We ran B1WC on alpha-Li3N and found that its median of the optical transition energies is 4.645 eV.

We ran r2SCAN+D3(BJ) on 4H-SnS2 (space group P63mc) (+1% uniaxial strain along [11-20]) and found that its median of the optical transition energies is 5.832 eV, its E(ε) − E(0) is 0.834 meV per atom and its longitudinal stress in uniaxial tension (+) or compression (−) is 1.187 GPa.

When NaLi2AcP2 (space group P-3m1) (-1.6% uniaxial strain along [0001]) is calculated with r²SCAN, the median of the optical transition energies is 4.380 eV, the E(ε) − E(0) is 1.680 meV per atom and the longitudinal stress in uniaxial tension (+) or compression (−) is -1.678 GPa.

We ran GGA-PBEsol on body-centered cubic Ag3PO4 (+0.8% [001] uniaxial strain) and found that its median of the optical transition energies is 6.465 eV, its E(ε) − E(0) is 0.117 meV per atom and its longitudinal stress in uniaxial tension (+) or compression (−) is 0.402 GPa.

When tetragonal BiOBr (space group P4/nmm, tetragonal) is calculated with G0W0+BSE, the median of the optical transition energies is 5.481 eV.

We ran GGA-PBEsol on CaSnN2 (space group P4/nmm) (on the lattice of CaZrN2) and found that its median of the optical transition energies is 5.140 eV.

When orthorhombic AuSi6F5 (space group Cmcm, orthorhombic) is calculated with r2SCAN+D3(BJ), the median of the optical transition energies is 1.617 eV.

When rhombohedral KBrI6 (space group R-3m, rhombohedral) is calculated with HSE (remark: doubtful), the median of the optical transition energies is 3.602 eV.

When tetragonal SNF (space group P-42_1c, tetragonal) (P = 3 GPa) is calculated with SOGGA11, the median of the optical transition energies is 8.322 eV.

We ran r²SCAN on cubic CaZrPb2O6 (space group F-43m, cubic) (same cell size and shape as CaTiPb2O6) and found that its median of the optical transition energies is 7.212 eV.

We ran HSE06+D3(BJ) on monoclinic InBiSb2S3Te3 (space group Pm, monoclinic) and found that its median of the optical transition energies is 2.678 eV.

When tetragonal ordered MgS0.8Te0.2 (space group I-4, tetragonal) is calculated with r²SCAN, the median of the optical transition energies is 7.016 eV.

We ran PBEsol+D3(BJ) on CO2 (space group P42/mnm) (at 8 GPa) and found that its median of the optical transition energies is 9.422 eV.

We ran r2SCAN+D3(BJ) on beta-GaSe (space group P6_3/mmc, hexagonal) (uniaxial [0001] strain of +1%, laterally clamped) and found that its median of the optical transition energies is 5.118 eV, its E(ε) − E(0) is 0.144 meV per atom and its longitudinal stress in uniaxial tension (+) or compression (−) is 0.314 GPa.

We ran GGA-PBEsol on akimotoite (MgSiO3) (space group R-3, rhombohedral) (under biaxial strain of +3% in the (11-20) plane, other dimensions fixed) and found that its median of the optical transition energies is 12.14 eV, its E(ε) − E(0) is 20.69 meV per atom and its mean in-plane stress (negative in compression) is 12.09 GPa.

When tetragonal SrSnO3 (space group I4/mcm) (-3.6% uniaxial strain along [110]) is calculated with r²SCAN, the median of the optical transition energies is 9.716 eV, the E(ε) − E(0) is 14.02 meV per atom and the longitudinal stress in uniaxial tension (+) or compression (−) is -9.325 GPa.

We ran M06-HF on monoclinic NaHSe (space group C2/m, monoclinic) and found that its median of the optical transition energies is 12.69 eV.

We ran TM on monoclinic SnCd3S4 (space group Pm, monoclinic) and found that its median of the optical transition energies is 4.540 eV.

When tetragonal ZnTe (space group P4_2/mnm, tetragonal) (+4.5% shear, axes [110] and [001]) is calculated with PBEsol+U, the median of the optical transition energies is 4.308 eV, the E(ε) − E(0) is 3.353 meV per atom and the shear stress component is 0.821 GPa.

When monoclinic Mg2Pb5S5Se2 (space group Cm, monoclinic) (same cell size and shape as Mg2Cd5S5Se2) is calculated with r²SCAN, the median of the optical transition energies is 3.732 eV.

We ran r²SCAN on tetragonal In4Al2Sb3As3 (space group P-4m2, tetragonal) (under biaxial strain of -1.2% in the (001) plane) and found that its median of the optical transition energies is 3.793 eV, its E(ε) − E(0) is 2.212 meV per atom and its mean in-plane stress (negative in compression) is -0.995 GPa.

When MgGa2Te4 (space group Aem2) is calculated with HLE16, the median of the optical transition energies is 4.550 eV.

We ran GGA-PBEsol on tetragonal InS (space group P4_12_12, tetragonal) and found that its median of the optical transition energies is 4.173 eV.

We ran rev-vdW-DF2 on β-SnS (space group Cmcm) and found that its median of the optical transition energies is 2.471 eV.